Simulation summary

Q: What does DFT (PBEsol) give for monoclinic NaIBr (Cm)?
A: The Na-site bond length averaged over the 8 nearest neighbours is 3.331 Å.